Calculated properties

Hf$_2$Sn$_2$S$_7$Se [Pm, monoclinic], neutral Vac$_{S}$ defect (site 6 of 7), 24-atom supercell, referenced to the pure elements by MACE-MPA-0 (machine-learned potential) (remark: doubtful: it includes the strain energy of another functional's geometry) -> energy of formation 1.89 eV
ZrTaCoSi2 [I-4m2], (100) surface, 5.7 Å film by HSE06 -> theoretical bandgap 0.00 eV